PBEsol ΔSCF on r2SCAN+rVV10 geometries gives a C atom (in C2H6In; bonded to 3 H and In; one of 2 alike) of the adsorbed product of the step InMe3 → InMe2* + Me* on bare Cu(111) (coverage 1.14 per nm²) (remark: its lab check passed, but had no case like this; the product may have lower forms) a C 1s BE (vs. EF, one-point calibration to experiment) of 283.15 eV. HSE06 hybrid DFT gives a regular Si atom (as a self-trapping site) near the interface of La-doped HfO2/SiO2 on Si(001) (0.6 Å into the amorphous HfO2 from interface 2, the first interface of SiO2 with HfO2, at a site bonded to 4 O, Fermi level at the VBM of Si) (remark: one site in one model; not checked against measurements) a ΔEf for charge 0 relative to the neutral site as built of 0.00 eV. r2SCAN on r2SCAN+rVV10 geometries predicts that a surface Zn atom (bonded to 3 O, and to O of the adsorbate; 0.1 Å above the adsorbate-free surface's top heavy atom) beside the adsorbed product of the step MeOH → OMe* + H* (MeOH dissociates at a bond to H) on ZnO(10-10) (wurtzite, clean surface) (surface coverage 0.75 nm⁻²) (remark: the product may have lower forms) has a ground-state Bader charge of Zn of 1.29 e and a Bader charge of Zn with the core hole (hole charge included) of 1.86 e. PW6B95-D3(BJ)//ωB97X-D3(BJ) (ωB97X-V for some structures) gives the gas-phase reaction Ru(cymene) + Si(OH)3(Si(OH)3) → Ru(Si(OH)3)2(cymene) (second reactant: a molecular model of an oxygen vacancy, which is an Si-Si bond; surface modeled: silica; cymene: p-cymene) (remark: not checked against measurements; the new group bends back onto the metal, which a surface may not allow) a heat of reaction ΔH at 298 K of -296.2 kJ mol⁻¹. r2SCAN meta-GGA predicts that Se-doped SnO2 (P42/mnm, 3.12% of O sites substituted, 1.7×10²¹ cm⁻³) (neutral-dopant supercell, cell held at the pristine r2SCAN lattice, mirror-only site symmetry, spin-orbit coupling omitted) (remark: not checked against measurements; another form is close in energy, and other methods may prefer it) has a theoretical centroid of the Se p-derived gap state above the VBM of 0.74 eV, a theoretical bottom of the Se p in-gap level, above E_VBM of 0.70 eV, a theoretical selenium p gap-level top above the VBM of 0.78 eV, an occupation of the in-gap Se p state of 100 % and a Se p gap level, fraction on Se of 44 %. RPBE//rev-vdW-DF2 predicts that the surface reaction CH3N(CH3)CH2CHN(CH3)CH3(a) → CH3N(CH3)CH2CH(a) + N(CH3)2(a) on NiSi(010) terminated by both Ni and Si atoms (cell with b < a < c) (remark: not checked against measurements) has a reaction energy with each species adsorbed separately of -1.04 eV. r2SCAN meta-GGA predicts that a Si vacancy near the Al2O3/Si(001) interface (8.6 Å deep on the Si side of interface 1, upper Si(001)/Al2O3, 4-fold Si-bonded site, Fermi level at the valence-band maximum of Si, relative to Si) (remark: one site in one model; a nearby site is lower; a lower state of another sort isn't counted; not checked against measurements) has a formation energy, charge state +2 of 4.26 eV, a formation energy, charge state +1 of 3.83 eV and a formation energy, charge state 0 of 3.90 eV. rev-vdW-DF2 gives C2H4* → 2 CH2* on Al-terminated NiAl(100) a TS bond distance of the cleaving C–C bond of 2.31 angstrom, a magnitude of the imaginary frequency at the transition state in the rigid-slab approximation of 404 cm^-1, a net Bader charge on the adsorbate in the activated complex of -1.97 e and a zero-point energy correction to the forward activation energy of -0.11 eV.